{"formula": "triclinic Bi10Ge4O23", "sg": "P1", "xc": "HSEsol", "net magnetic moment [μB/atom]": 0.00}
{"formula": "trigonal intermetallic FeNiGa", "sg": "P-3m1", "xc": "r²SCAN", "net magnetic moment [μB/atom]": 0.97}
{"formula": "Ta2W2As", "sg": "P4mm", "xc": "r²SCAN", "net magnetic moment [μB/atom]": 0.00}
{"formula": "orthorhombic TaCoSi (tantalum cobalt silicide)", "sg": "Pnma", "xc": "GGA-PBEsol", "net magnetic moment [μB/atom]": 0.00}
{"formula": "B2 TiFe", "xc": "r²SCAN", "net magnetic moment [μB/atom]": 0.00}
{"formula": "tetragonal Mg6NiFeO8 (magnesium nickel iron oxide)", "sg": "I4/mmm", "xc": "r2SCAN+U", "net magnetic moment [μB/atom]": 0.12}
{"formula": "rhombohedral Sr2PI", "sg": "R-3m", "xc": "r²SCAN", "net magnetic moment [μB/atom]": 0.00}
{"formula": "HfTe3O8", "sg": "Ia-3", "xc": "HSE", "net magnetic moment [μB/atom]": 0.00}
{"formula": "tetragonal Sr5Ge3 (strontium germanide)", "sg": "P4/ncc", "xc": "r²SCAN", "net magnetic moment [μB/atom]": 0.00}
{"formula": "tetragonal Zr2SbO2", "sg": "I4/mmm", "xc": "r²SCAN", "net magnetic moment [μB/atom]": 0.00}
{"formula": "Co3Ni4", "sg": "I4/mmm", "xc": "r²SCAN", "net magnetic moment [μB/atom]": 1.19}
{"formula": "triclinic K2ZnZrSeS3", "sg": "P1", "xc": "r²SCAN", "net magnetic moment [μB/atom]": 0.00}
{"formula": "V2GeP3", "sg": "Cm", "xc": "r²SCAN", "net magnetic moment [μB/atom]": 0.00}
{"formula": "NaLi9Pt7As4", "sg": "P-6", "xc": "r2SCAN+rVV10", "net magnetic moment [μB/atom]": 0.00}
{"formula": "orthorhombic Ni3Pt7Si (nickel platinum silicide)", "sg": "Cmcm", "xc": "r²SCAN", "remark": "the magnetic order is undecided", "net magnetic moment [μB/atom]": 0.00}
{"formula": "YInSe2", "sg": "R-3m", "xc": "r2SCAN+rVV10", "net magnetic moment [μB/atom]": 0.00}
{"formula": "NiBe7Zn4", "sg": "R-3m", "xc": "r²SCAN", "net magnetic moment [μB/atom]": 0.00}
{"formula": "orthorhombic Na3Ca2NbO6 (sodium calcium niobium oxide)", "sg": "Fddd", "xc": "GGA-PBEsol", "net magnetic moment [μB/atom]": 0.00}
{"formula": "trigonal intermetallic Ti2VOs3", "sg": "P-3m1", "xc": "r²SCAN", "remark": "the magnetic order is undecided", "net magnetic moment [μB/atom]": 0.04}
{"formula": "CoPtGe2", "sg": "P21/m", "xc": "r²SCAN", "net magnetic moment [μB/atom]": 0.00}
{"formula": "ZrNi4In", "sg": "F-43m", "xc": "r²SCAN", "net magnetic moment [μB/atom]": 0.04}
{"formula": "trigonal In6W2TeO18", "sg": "P321", "xc": "r²SCAN", "net magnetic moment [μB/atom]": 0.00}
{"formula": "orthorhombic Pt3Cu2B (platinum copper boride)", "sg": "Cmcm", "xc": "r2SCAN+D4", "net magnetic moment [μB/atom]": 0.00}
{"formula": "Zr2Ag2Al", "sg": "P4mm", "xc": "r²SCAN", "net magnetic moment [μB/atom]": 0.00}